We ran vdW-DF3-opt2 on Al(NH2)F2 in Cc and found that its energy of formation is -1.97 eV/atom.
We ran HSE06 on AsCaN3Zn in Cc, no. 9 and found that its net moment is 0.00 μB/atom.
When AgGaMg2Se4 in I-42m, no. 121 is calculated with HSEsol, the net moment is 0.00 μB/atom.
When MgO30Ti12Zn5 in Pm, no. 6 is calculated with r2SCAN, the density is 4.25 g/cm³, the energy above competing phases is 17 meV/atom and the cohesive energy is 6.09 eV/atom.